Calculated properties

Zr4CoNi (#67) by PBEsol -> atomic volume 17.6 A^3/atom
NdTeCl (P4/nmm) by PET-OMat-S (machine-learned potential) -> atomic volume 27.5 A^3/atom
Au3Ag2 (#139) by EAM (force field) -> atomic volume 16.8 A^3/atom
YScTa2Ir4SbP3 (Pm) by PBEsol -> atomic volume 18.3 A^3/atom
Hg3InGa2Te3I3 (#157) by r²SCAN+D3(BJ) -> atomic volume 34.5 A^3/atom
VWPd4 (#123) by SevenNet-l3i5 (machine-learned potential) -> atomic volume 15.0 A^3/atom
Ga2SeS (R3m) by SevenNet-0+D3(BJ) (machine-learned potential) -> atomic volume 23.1 A^3/atom
YLuS3 (#63) by HSE06 -> atomic volume 22.0 A^3/atom